Crystal, Space group, Case, Method, Result
Ta5Mn4Ni, P4/mmm, (001) plane strained biaxially by +2%, vdW-DF-C09, mean density of states in a window of roughly ±0.2 eV centred on EF 0.624 states/eV per atom
C2H10N2S5, P21212, -, rVV10, effective mass of electrons 1.24 m₀
lanthanum yttrium oxide, Imma, (100) plane strained biaxially by +2%, DFT (PBEsol), effective mass of electrons 0.65 m₀
LaSc3Se6, Imm2, -, DFT (r2SCAN), volume 25.8 Å3/atom
BaIrRhO6, P-31c, -, MACE-MPA-0 (machine-learned potential), K0 82 GPa
ScB6As7, R3, -, PET-OMat-S (machine-learned potential), G_Hill 54.14 GPa; Hill-averaged Young's modulus 138.5 GPa; elastic modulus C11 168.5 GPa; elastic modulus C12 67.65 GPa; elastic modulus C13 63.63 GPa; elastic modulus C33 218.3 GPa
Pt10SnPb, Pmmm, -, HISS, calculated band-gap energy 0.00 eV
Pt3S4, R-3m, 1 GPa, BLYP, calculated band-gap energy 0.00 eV